{"formula": "C5H12F5N2P", "sg": "Cc", "xc": "r2SCAN", "r²SCAN energy gap without spin-orbit interaction [eV]": 3.90}
{"formula": "ScHBrCl", "sg": "P63mc", "xc": "r2SCAN", "r²SCAN energy gap without spin-orbit interaction [eV]": 3.12}
{"formula": "MgPb2O5", "sg": "Cmcm", "xc": "r2SCAN", "r²SCAN energy gap without spin-orbit interaction [eV]": 0.73}
{"formula": "C22H14BrN3", "sg": "Cc", "xc": "r2SCAN", "r²SCAN energy gap without spin-orbit interaction [eV]": 2.49}
{"formula": "C18H28N4O8", "sg": "P-1", "xc": "r2SCAN", "r²SCAN energy gap without spin-orbit interaction [eV]": 5.08}
{"formula": "La3CI5", "sg": "P-1", "xc": "r2SCAN", "r²SCAN energy gap without spin-orbit interaction [eV]": 0.24}
{"formula": "ThB4O8", "sg": "C2/c", "xc": "r2SCAN", "r²SCAN energy gap without spin-orbit interaction [eV]": 5.16}
{"formula": "CdAg2SiTe2Se2", "sg": "Fmm2", "xc": "r2SCAN", "r²SCAN energy gap without spin-orbit interaction [eV]": 0.46}